compound	space group	case	theory	remark	formation energy [eV/atom]	observed
PdPtSiGe	Pc	2:2 superlattice	SCAN	doubtful: it includes the strain energy of another functional's geometry	-0.62	-
CoPt	P4/mmm	3 + 3 superlattice	PBE	-	-0.01	-
Zr2SiGeO8	I-4	-	SevenNet-l3i5 (machine-learned potential)	-	-2.75	-
V2NbHfTa2C4	Pm	1:1 superlattice	MACE-MPA-0 (machine-learned potential)	-	-0.53	-
α-ThSi2-type LaGe2	I41/amd	-	PBE+D3	doubtful: it includes the strain energy of another functional's geometry	-0.70	-
GaAlIn2Sb2As2	Pm	1:1 superlattice	optB88-vdW	doubtful: it includes the strain energy of another functional's geometry	-0.22	-
molybdenum(VI) oxide	P4/nmm	-	PBE	-	-1.93	MoO3 (Pnma): formation enthalpy -755 kJ/mol (298 K)
CuI	-	sheet	revPBE+D3(BJ)	-	-0.17	-
BiAgBa	P6_3/mmc	-	PBE	-	-0.68	-
tantalum diarsenide	I4/mmm	-	PET-OMAD-S (machine-learned potential)	-	-0.30	-
GaAlBiSb	P3m1	3 + 3 superlattice	PBEsol	-	0.01	-
GaAlY4N6	P-3m1	2:2 superlattice	PBE	-	-1.21	-